Computed values

cubic AlCoMnTa (#216) by DFT-PBEsol => V/N 12.7 Å³ per atom